Relaxed structures from a DFT study of As on Se's site at the Se core of the 30° Shockley partial in ZnSe (F-43m)

They can include metastable forms and reference structures, such as a clean host or a free molecule. Learned potentials proposed many of the starting structures, and made any amorphous part.

The defect in the dipole's cell (AsSe287Zn288, charge -1), relaxed in r2SCAN:
576
Lattice="21.4935 -19.6491 0.9503 20.2659 19.6491 -1.1305 0 0 16.0278" pbc="T T T"
Se 11.01 9.379 -0.537
Zn 27.241 10.267 -0.523
Se 27.238 12.685 -0.486
Se 15.69 6.111 -0.379
Zn 24.957 6.981 -0.412
Se 17.986 9.382 -0.378
Se 24.94 9.413 -0.43
Zn 13.331 10.179 -0.438
Zn 20.3 10.21 -0.376
Se 13.356 12.657 -0.436
Se 20.31 12.656 -0.354
Zn 15.689 13.461 -0.363
Zn 22.629 13.509 -0.386
Zn 22.723 3.689 -0.267
Se 22.666 6.133 -0.349
Zn 17.999 6.926 -0.345
Se 22.673 15.932 -0.319
Zn 18.082 16.761 -0.271
Se 25.249 -0.424 -0.067
Zn 20.611 0.409 -0.082
Zn 27.491 0.466 -0.089
Zn 13.685 0.387 -0.027
Se 16.165 -3.692 0.148
Se 23.12 -3.682 0.096
Zn 18.448 -2.866 0.086
Zn 25.427 -2.884 0.124
Se 27.865 -6.949 0.25
Se 30.203 -3.63 0.233
Se 13.92 -6.967 0.329
Zn 30.187 -6.137 0.325
Zn 11.532 -2.855 0.289
Zn 9.283 -6.128 0.542
Se 9.264 -3.719 0.618
Zn 32.556 -2.919 0.572
Se 37.23 -3.722 0.659
Zn 4.734 -2.744 0.752
Se 39.68 -0.427 0.805
As 4.804 -0.386 0.854
Se 32.765 -0.42 0.854
Zn 37.412 0.412 0.855
Zn 9.336 0.251 1.026
Zn 2.611 0.404 0.952
Se 37.579 2.862 1.058
Zn 5.125 3.645 1.196
Zn 33.083 3.796 1.201
Se 33.068 6.21 1.27
Zn 30.74 0.669 1.394
Se 9.812 2.753 1.36
Zn 7.513 6.89 1.398
Se 30.753 3.033 1.45
Se 12.166 6.041 1.535
Zn 28.413 7.035 1.458
Se 28.411 9.452 1.469
Zn 26.091 13.517 1.537
Zn 12.155 3.523 1.586
Se 26.134 6.16 1.588
Zn 14.475 6.879 1.612
Se 14.494 9.36 1.572
Se 21.467 9.394 1.626
Zn 16.813 10.183 1.622
Zn 23.774 10.235 1.581
Se 16.839 12.647 1.639
Se 23.776 12.667 1.607
Se 16.957 2.85 1.725
Se 23.9 2.858 1.746
Zn 19.249 3.67 1.747
Zn 26.16 3.728 1.663
Se 19.187 6.122 1.665
Zn 21.488 6.949 1.653
Zn 19.165 13.482 1.652
Se 19.213 15.934 1.723
Zn 21.555 16.791 1.681
Se 21.79 -0.419 1.937
Se 28.71 -0.409 1.94
Zn 17.148 0.4 1.917
Zn 24.066 0.415 1.919
Se 14.887 -0.426 1.975
Se 24.24 -16.746 2.115
Zn 19.647 -15.95 2.134
Se 19.631 -3.682 2.099
Se 26.64 -3.676 2.148
Zn 14.969 -2.868 2.14
Zn 21.928 -2.871 2.087
Se 19.704 -13.494 2.209
Se 26.662 -13.509 2.228
Zn 22.034 -12.677 2.19
Se 22.043 -10.214 2.212
Zn 17.417 -9.39 2.249
Zn 24.367 -9.412 2.229
Se 17.386 -6.948 2.229
Se 24.356 -6.944 2.193
Zn 26.676 -6.154 2.238
Zn 19.689 -6.132 2.181
Zn 28.962 -2.899 2.193
Zn 15.127 -12.641 2.292
Se 29.019 -10.26 2.317
Se 15.106 -10.211 2.327
Se 31.353 -6.955 2.349
Zn 12.746 -6.131 2.334
Se 12.704 -3.717 2.284
Zn 31.337 -9.45 2.401
Zn 10.459 -9.379 2.48
Se 10.445 -6.962 2.526
Zn 33.69 -6.186 2.513
Se 33.733 -3.702 2.578
Zn 8.111 -2.8 2.636
Se 5.828 -3.726 2.729
Zn 36.09 -2.906 2.666
Se 36.227 -0.437 2.845
Zn 5.992 0.326 2.774
Zn 40.855 0.415 2.826
Se 1.355 -0.407 2.943
Zn 33.989 0.461 2.88
Se 8.242 -0.449 3.009
Zn 36.479 3.715 3.074
Se 6.273 2.835 3.205
Se 34.149 2.888 3.184
Zn 31.913 7.029 3.291
Zn 8.647 3.499 3.371
Se 8.675 6.038 3.404
Se 29.593 6.234 3.447
Zn 29.555 3.829 3.47
Zn 10.986 6.87 3.514
Se 11.005 9.367 3.467
Zn 27.243 10.261 3.487
Se 27.243 12.679 3.526
Se 13.434 2.798 3.631
Se 15.689 6.106 3.625
Zn 24.957 6.98 3.596
Se 17.989 9.384 3.628
Se 24.94 9.413 3.578
Zn 13.327 10.173 3.566
Zn 20.303 10.215 3.63
Se 13.354 12.653 3.57
Zn 15.687 13.459 3.642
Zn 22.639 13.512 3.615
Se 27.336 2.889 3.671
Zn 15.722 3.638 3.7
Zn 22.723 3.689 3.741
Se 22.666 6.133 3.659
Zn 17.997 6.925 3.66
Se 20.317 12.665 3.651
Se 22.671 15.953 3.684
Zn 18.08 16.758 3.731
Se 20.441 2.855 3.764
Se 11.46 -0.513 3.857
Se 18.33 -0.417 3.94
Se 25.25 -0.425 3.94
Zn 20.607 0.408 3.925
Zn 27.492 0.466 3.918
Zn 13.66 0.324 3.986
Se 20.766 -16.775 4.132
Zn 23.113 -15.944 4.111
Se 23.121 -3.683 4.104
Zn 18.443 -2.864 4.092
Zn 25.428 -2.884 4.131
Se 23.171 -13.478 4.197
Zn 18.572 -12.667 4.22
Zn 25.512 -12.69 4.219
Se 18.569 -10.218 4.247
Se 25.529 -10.214 4.238
Zn 20.886 -9.402 4.216
Se 20.863 -6.947 4.188
Zn 16.211 -6.125 4.233
Zn 23.175 -6.143 4.189
Se 16.157 -3.686 4.151
Se 30.203 -3.628 4.24
Se 16.248 -13.492 4.283
Zn 13.944 -9.388 4.339
Zn 27.86 -9.428 4.303
Se 13.916 -6.961 4.331
Se 27.864 -6.942 4.256
Zn 30.187 -6.135 4.333
Zn 11.559 -2.844 4.328
Se 11.628 -10.2 4.465
Zn 9.286 -6.125 4.553
Se 9.273 -3.721 4.611
Zn 32.556 -2.918 4.58
Se 37.229 -3.724 4.666
Zn 4.74 -2.84 4.742
Se 39.674 -0.43 4.816
Se 4.819 -0.399 4.878
Se 32.766 -0.42 4.861
Zn 2.553 0.408 4.942
Zn 37.407 0.414 4.865
Se 37.578 2.863 5.067
Zn 5.12 3.67 5.174
Zn 33.083 3.796 5.208
Se 33.067 6.21 5.276
Zn 30.74 0.669 5.402
Se 9.897 2.771 5.431
Zn 7.511 6.901 5.372
Se 30.753 3.033 5.457
Se 12.185 6.086 5.54
Zn 28.414 7.032 5.465
Se 28.412 9.449 5.477
Zn 26.097 13.524 5.536
Zn 12.201 3.599 5.585
Se 26.134 6.159 5.596
Zn 14.497 6.9 5.616
Se 14.5 9.374 5.579
Se 21.47 9.399 5.632
Zn 16.82 10.19 5.628
Zn 23.777 10.242 5.587
Se 16.842 12.653 5.646
Se 23.781 12.679 5.613
Zn 10.252 0.279 5.74
Se 16.952 2.852 5.728
Zn 26.161 3.727 5.67
Se 19.187 6.125 5.671
Zn 21.488 6.953 5.659
Zn 19.169 13.481 5.659
Se 19.212 15.935 5.729
Zn 21.547 16.783 5.698
Se 23.901 2.858 5.753
Zn 19.245 3.672 5.752
Se 21.79 -0.419 5.943
Se 28.709 -0.41 5.947
Zn 17.151 0.403 5.932
Zn 24.066 0.415 5.925
Se 14.892 -0.43 5.997
Se 24.248 -16.772 6.111
Zn 19.646 -15.948 6.14
Se 19.631 -3.682 6.103
Zn 21.928 -2.871 6.092
Se 19.702 -13.493 6.218
Se 26.656 -13.5 6.228
Zn 22.031 -12.672 6.202
Se 22.042 -10.211 6.223
Zn 24.367 -9.413 6.237
Se 17.385 -6.948 6.234
Se 24.356 -6.945 6.202
Zn 26.676 -6.156 6.248
Zn 19.689 -6.132 6.187
Se 26.64 -3.677 6.157
Zn 14.982 -2.868 6.159
Zn 28.961 -2.899 6.2
Zn 15.126 -12.641 6.298
Se 29.017 -10.255 6.315
Se 15.105 -10.21 6.332
Zn 17.417 -9.39 6.255
Zn 12.753 -6.148 6.349
Se 12.72 -3.732 6.304
Zn 31.339 -9.455 6.406
Se 31.354 -6.958 6.355
Zn 10.462 -9.387 6.486
Se 10.45 -6.97 6.531
Zn 33.69 -6.188 6.519
Se 33.733 -3.704 6.585
Zn 8.164 -2.856 6.645
Se 5.845 -3.699 6.739
Zn 36.09 -2.908 6.673
Zn 40.857 0.414 6.823
Se 1.371 -0.411 6.949
Se 8.213 -0.436 6.906
Se 36.226 -0.439 6.854
Zn 5.971 0.435 6.864
Zn 33.988 0.462 6.889
Zn 36.479 3.716 7.082
Se 6.274 2.882 7.195
Se 34.149 2.888 7.191
Zn 31.913 7.028 7.299
Zn 8.668 3.611 7.366
Se 8.665 6.1 7.4
Zn 29.555 3.827 7.477
Se 29.593 6.232 7.455
Zn 10.997 6.878 7.529
Se 11.008 9.373 7.477
Zn 27.242 10.266 7.491
Se 27.241 12.688 7.528
Se 13.446 2.828 7.638
Se 15.691 6.112 7.635
Zn 24.958 6.982 7.602
Se 17.99 9.386 7.636
Se 24.941 9.416 7.584
Zn 13.329 10.176 7.575
Zn 20.304 10.215 7.638
Se 13.356 12.655 7.578
Zn 22.637 13.507 7.627
Se 27.335 2.889 7.678
Zn 15.744 3.648 7.715
Zn 22.723 3.691 7.747
Se 22.667 6.135 7.665
Zn 18 6.928 7.669
Se 20.316 12.665 7.659
Zn 15.689 13.46 7.65
Se 22.667 15.949 7.694
Zn 18.082 16.758 7.742
Se 20.441 2.856 7.769
Se 11.451 -0.466 7.925
Se 18.338 -0.418 7.948
Se 25.249 -0.424 7.947
Zn 20.613 0.41 7.933
Zn 27.491 0.465 7.925
Zn 13.688 0.386 7.984
Se 20.769 -16.778 8.137
Zn 23.117 -15.959 8.118
Se 23.12 -3.682 8.11
Zn 18.45 -2.865 8.1
Zn 25.427 -2.884 8.138
Se 23.175 -13.492 8.2
Zn 18.568 -12.666 8.228
Zn 25.513 -12.695 8.231
Se 25.529 -10.22 8.246
Zn 20.883 -9.4 8.225
Se 20.861 -6.945 8.195
Zn 16.216 -6.13 8.241
Zn 23.173 -6.142 8.196
Se 16.167 -3.692 8.163
Se 30.202 -3.631 8.246
Se 16.246 -13.491 8.291
Se 18.567 -10.216 8.255
Zn 13.946 -9.394 8.348
Zn 27.863 -9.441 8.313
Se 13.922 -6.968 8.344
Se 27.865 -6.951 8.264
Zn 30.186 -6.139 8.339
Zn 11.544 -2.861 8.302
Se 11.629 -10.201 8.475
Zn 9.293 -6.142 8.555
Se 9.275 -3.731 8.628
Zn 32.555 -2.92 8.586
Se 37.231 -3.723 8.673
Zn 4.731 -2.85 8.759
Se 39.685 -0.429 8.818
Se 4.806 -0.404 8.865
Se 32.762 -0.421 8.867
Zn 37.413 0.412 8.869
Zn 2.541 0.42 8.965
Zn 9.389 0.273 9.056
Se 37.581 2.862 9.073
Zn 5.128 3.666 9.21
Zn 33.082 3.796 9.216
Se 33.067 6.21 9.285
Zn 30.737 0.669 9.407
Se 9.818 2.76 9.378
Zn 7.518 6.887 9.413
Se 30.753 3.033 9.465
Se 12.166 6.043 9.549
Zn 28.414 7.034 9.471
Se 28.412 9.451 9.48
Zn 26.09 13.517 9.547
Zn 12.168 3.529 9.603
Se 26.134 6.16 9.601
Zn 14.476 6.88 9.626
Se 14.494 9.36 9.586
Se 21.469 9.397 9.64
Zn 16.813 10.182 9.637
Zn 23.776 10.237 9.595
Se 23.776 12.673 9.622
Se 16.958 2.85 9.739
Zn 26.16 3.728 9.676
Se 19.188 6.124 9.678
Zn 21.489 6.951 9.667
Se 16.84 12.647 9.653
Zn 19.167 13.478 9.67
Se 19.212 15.933 9.738
Zn 21.549 16.78 9.718
Se 23.9 2.858 9.759
Zn 19.25 3.671 9.76
Zn 17.146 0.4 9.931
Zn 24.066 0.416 9.933
Se 14.884 -0.426 9.988
Se 21.79 -0.419 9.952
Se 28.708 -0.41 9.954
Se 24.253 -16.77 10.122
Zn 19.648 -15.95 10.149
Se 19.632 -3.682 10.114
Zn 21.929 -2.871 10.101
Se 19.702 -13.496 10.223
Se 26.659 -13.506 10.24
Zn 22.032 -12.68 10.205
Se 22.042 -10.217 10.226
Zn 24.365 -9.412 10.242
Se 17.386 -6.947 10.245
Se 24.355 -6.945 10.207
Zn 19.689 -6.131 10.196
Se 26.64 -3.677 10.162
Zn 14.972 -2.868 10.154
Zn 28.961 -2.9 10.207
Zn 15.125 -12.641 10.307
Se 29.018 -10.265 10.331
Se 15.105 -10.211 10.343
Zn 17.416 -9.389 10.264
Zn 26.675 -6.155 10.252
Zn 12.749 -6.132 10.348
Se 12.706 -3.716 10.3
Zn 31.337 -9.453 10.415
Se 31.352 -6.958 10.362
Zn 10.461 -9.382 10.494
Se 10.449 -6.964 10.542
Zn 33.689 -6.188 10.526
Se 33.732 -3.704 10.592
Zn 8.132 -2.824 10.644
Se 5.829 -3.711 10.747
Zn 36.089 -2.908 10.679
Zn 40.861 0.412 10.834
Se 36.224 -0.438 10.855
Zn 6.01 0.359 10.879
Zn 33.986 0.462 10.892
Se 8.227 -0.464 10.985
Se 1.375 -0.414 10.96
Zn 36.479 3.715 11.088
Se 6.265 2.84 11.212
Se 34.149 2.887 11.197
Zn 31.912 7.03 11.306
Zn 8.663 3.492 11.4
Se 8.671 6.031 11.42
Zn 29.554 3.829 11.484
Se 29.592 6.234 11.461
Zn 10.984 6.867 11.531
Se 11.003 9.364 11.481
Zn 27.243 10.262 11.496
Se 27.242 12.68 11.53
Se 13.436 2.799 11.646
Se 15.689 6.105 11.639
Zn 24.957 6.98 11.609
Se 17.989 9.383 11.642
Se 24.941 9.413 11.591
Zn 13.325 10.171 11.58
Zn 20.303 10.214 11.646
Se 13.353 12.651 11.584
Zn 22.638 13.509 11.64
Se 27.335 2.889 11.685
Zn 15.725 3.638 11.715
Se 22.666 6.133 11.672
Zn 17.998 6.924 11.674
Se 20.316 12.663 11.668
Zn 15.685 13.458 11.656
Se 22.669 15.948 11.709
Se 20.441 2.855 11.778
Zn 22.723 3.689 11.755
Zn 18.078 16.757 11.751
Se 11.449 -0.509 11.869
Zn 20.606 0.408 11.939
Zn 27.492 0.466 11.932
Se 18.328 -0.417 11.954
Se 25.25 -0.425 11.954
Zn 13.653 0.324 11.997
Se 20.77 -16.779 12.144
Zn 23.118 -15.961 12.137
Se 23.122 -3.683 12.118
Zn 18.443 -2.864 12.107
Zn 25.428 -2.885 12.145
Se 23.173 -13.494 12.205
Zn 18.57 -12.667 12.234
Zn 25.508 -12.69 12.238
Zn 20.885 -9.402 12.23
Se 20.863 -6.947 12.201
Zn 16.211 -6.124 12.248
Zn 23.175 -6.144 12.203
Se 16.156 -3.685 12.167
Se 16.247 -13.492 12.297
Se 18.569 -10.218 12.261
Se 25.528 -10.215 12.25
Zn 27.859 -9.43 12.317
Se 13.915 -6.96 12.347
Se 27.864 -6.944 12.27
Zn 30.187 -6.136 12.346
Se 30.203 -3.629 12.254
Zn 11.556 -2.842 12.341
Zn 13.943 -9.386 12.354
Se 11.628 -10.199 12.482
Zn 9.286 -6.123 12.566
Se 9.271 -3.72 12.629
Zn 32.556 -2.919 12.593
Se 37.228 -3.725 12.679
Zn 4.737 -2.843 12.785
Se 39.671 -0.431 12.816
Se 4.815 -0.404 12.873
Se 32.765 -0.42 12.874
Zn 37.404 0.413 12.871
Zn 2.551 0.404 12.996
Se 37.579 2.862 13.079
Zn 5.121 3.671 13.211
Zn 33.083 3.797 13.222
Se 33.067 6.211 13.291
Zn 30.74 0.669 13.415
Zn 7.511 6.902 13.391
Se 9.903 2.77 13.452
Se 30.753 3.033 13.471
Zn 28.413 7.034 13.479
Se 28.41 9.451 13.489
Zn 26.098 13.525 13.546
Zn 12.201 3.603 13.601
Se 12.186 6.089 13.555
Se 26.134 6.159 13.609
Zn 14.498 6.9 13.63
Se 14.5 9.374 13.592
Se 21.468 9.395 13.647
Zn 16.819 10.189 13.643
Zn 23.776 10.239 13.601
Se 23.781 12.672 13.63
Se 16.952 2.851 13.743
Zn 26.161 3.728 13.683
Se 19.186 6.123 13.685
Zn 21.487 6.95 13.673
Se 16.84 12.651 13.66
Zn 19.166 13.482 13.677
Se 19.208 15.933 13.744
Zn 21.548 16.788 13.735
Zn 10.273 0.268 13.78
Se 23.901 2.857 13.767
Zn 19.245 3.67 13.766
Zn 17.146 0.402 13.945
Zn 24.065 0.415 13.939
Se 14.885 -0.429 14.008
Se 21.789 -0.42 13.956
Se 28.709 -0.409 13.961
Se 24.25 -16.774 14.136
Se 19.63 -3.683 14.117
Zn 21.927 -2.871 14.107
Zn 19.647 -15.949 14.157
Se 19.703 -13.494 14.229
Se 26.655 -13.498 14.24
Zn 22.033 -12.674 14.212
Se 22.043 -10.213 14.233
Se 17.385 -6.948 14.248
Se 24.356 -6.945 14.215
Zn 19.689 -6.132 14.201
Se 26.64 -3.677 14.17
Zn 14.977 -2.867 14.173
Zn 28.962 -2.899 14.214
Zn 15.126 -12.64 14.312
Se 29.017 -10.254 14.329
Se 15.104 -10.21 14.347
Zn 17.416 -9.389 14.269
Zn 24.368 -9.414 14.252
Zn 26.676 -6.156 14.262
Se 12.714 -3.728 14.319
Zn 31.339 -9.454 14.42
Se 31.354 -6.958 14.369
Zn 12.749 -6.144 14.364
Zn 10.459 -9.382 14.501
Se 10.445 -6.965 14.548
Zn 33.69 -6.187 14.533
Se 33.733 -3.703 14.599
Zn 36.09 -2.907 14.687
Zn 8.141 -2.84 14.666
Se 5.841 -3.715 14.759
Zn 40.848 0.413 14.83
Se 8.209 -0.421 14.881
Se 36.228 -0.438 14.865
Zn 33.99 0.461 14.901
Se 1.345 -0.413 14.965
Zn 5.924 0.416 14.966
Zn 36.479 3.716 15.095
Se 6.292 2.901 15.204
Se 34.149 2.888 15.204
Zn 31.912 7.03 15.313
Zn 8.665 3.624 15.382
Se 8.672 6.113 15.415
Zn 29.555 3.829 15.491
Se 29.592 6.234 15.469
Zn 11.001 6.885 15.546
Se 13.445 2.829 15.652
Se 27.335 2.889 15.692
Zn 15.742 3.648 15.73
Se 20.44 2.855 15.783
Se 11.449 -0.459 15.96
Se 18.336 -0.418 15.96
Zn 23.116 -15.952 16.147
Se 20.767 -16.777 16.15
Se 23.174 -13.483 16.209
Zn 18.571 -12.666 16.241
Zn 20.885 -9.401 16.237
Se 20.862 -6.946 16.208
Zn 23.174 -6.143 16.21
Se 16.247 -13.491 16.304
Zn 25.517 -12.697 16.252
Se 18.568 -10.217 16.268
Se 25.531 -10.22 16.26
Zn 27.863 -9.439 16.328
Zn 16.214 -6.129 16.255
Zn 13.944 -9.393 16.362
Se 11.627 -10.199 16.488
